First-principles data

low-density non-crystalline InGaZnO₄ (mass density 4.75 g/cm³), In atom (bonded to 6 O; 3.85 Å from the defect) at interstitial H (charge -1; as H on metal; nearest metals In at 1.7 Å, Zn at 3.2 Å, Ga at 3.4 Å, Ga at 3.7 Å and Zn at 3.8 Å) by LAK on r2SCAN geometries (remark: such values missed their lab check, which had only other elements; a learned potential made the glass; usually not the lowest form at this charge) → ¹¹⁵In nuclear quadrupole coupling constant (C_Q) 380 MHz